DFT results

* SiHCl3 adsorbed on bare Ru(0001), coverage 0.99 per nm², intact: rev-vdW-DF2 (remark: the same calculation in r2SCAN+rVV10 missed its lab check; at best metastable, as a reacted form is lower in r2SCAN+rVV10) E_ads (negative for stable adsorption) -0.57 eV
* the aqueous cleavage of the Si-O bond of Si(OSiH3)(OH)2-OSiH3 (a cluster model of SiO2) by water (helped by H3PO4), 3 further explicit waters, etchant at 1 mol/L, associative path: r2SCAN-D4/SMD//B3LYP-D4 (remark: this method missed its lab check) Gibbs energy change ΔG for forming the prereaction complex from the separated reactants at 25 °C 15.5 kJ mol⁻¹, Gibbs free energy difference ΔG at 25 °C of transition state 1 (Si-O formation accompanied by H transfer) with respect to the sum of the isolated reactants 59.5 kJ mol⁻¹, ΔG for forming the first intermediate, an adduct, from the separate reactants at 25 °C 52.5 kJ mol⁻¹, relative Gibbs energy of the adduct INT2 (25 °C, separated reactants as zero) 72.4 kJ mol⁻¹, free energy of the product complex with respect to the isolated reactants at 25 °C 27.7 kJ mol⁻¹
* the reaction CH3CH2CH2CH3* → CH3CH2CH2CH2* + H* on Ni/Si-terminated NiSi(010) (axes b < a < c): rev-vdW-DF2 (remark: this method missed its lab check) energy barrier for the surface reaction from the adsorbed initial state 1.23 eV, TS energy vs. gas-phase reactant 0.83 eV
* capacitor at V = 0 (film: wurtzite Al0.67Sc0.33N (0001), both electrodes: TiN (111) with Ti termination), ferroelectric: 16 cation layers, single domain, ordering: zigzag minority-cation chains, electrodes: rock-salt TiN strained to the ferroelectric, interfaces: abrupt: RPBE on r2SCAN+rVV10 geometries (remark: not checked against measurements; the electrode is strained by up to 5.6%) internal electric field along the film normal (positive along the polarization) 2.7 MV/cm
* homogeneous gas reaction in which IrCl(CO)2 oxidatively adds NH3 to afford IrH(NH2)Cl(CO)2: transition-state theory with Eckart tunneling on ωB97M-V//ωB97X-D3(BJ) (remark: this method missed its lab check on rates; may be far slower at low pressure; the pair may be trapped as a complex) common logarithm of the limiting high-pressure reaction probability per collision at 100 °C -6.8, common logarithm of the limiting high-pressure reaction probability per collision at 200 °C -6.4, common logarithm of the limiting high-pressure reaction probability per collision at 300 °C -6.1, common logarithm of the limiting high-pressure reaction probability per collision at 400 °C -5.9
* B2 ZrOs, r2SCAN-relaxed structure: LAK + Boltzmann transport with a constant mean free path (remark: the same calculation in r2SCAN missed its lab check) apparent carrier density 1/(e·abs(⟨RH⟩)) at 295 K 1.55 ×10²² cm⁻³, Hall mobility per nm of mean free path at 295 K 1.79 cm²/(V s)
* 4H-SiC, Ag replacing Si (AgSi), h configuration on the Si sublattice, M(q = -1) = 2 μ_B, M(q = -2) = 1 μ_B: r2SCAN (remark: the spin is unsure; this method missed its lab check) charge-state transition level (-/2-) referenced to the VBM 1.70 eV, charge-state transition level (-/2-) under the CBM 0.90 eV
* I⁻ + IrOI⁺ ion-pair channel of gas-phase IrOI2 under electron impact: r2SCAN-D4//ωB97X-D3(BJ) (remark: not checked against measurements; a ground state's spin is unsure) thermochemical threshold Eth(0 K) 8.58 eV